Computed values

InNaTe2 (space group I4/mcm) by G₀W₀@r²SCAN (with r²SCAN's spin-orbit coupling added) => calculated energy difference between the lowest direct and fundamental quasiparticle gaps (G₀W₀ including spin–orbit coupling) 0.27 eV